Computed values

DFT (r2SCAN) run on BaCu2TiO3Se (#1) finished: enthalpy of formation = -1.9 eV/atom
hybrid DFT (HSE06) run on Rb2CuAuO4 (#38) (remark: doubtful: two programs disagree under PBEsol) finished: cell length a = 5.723 Å, b lattice parameter = 4.862 Å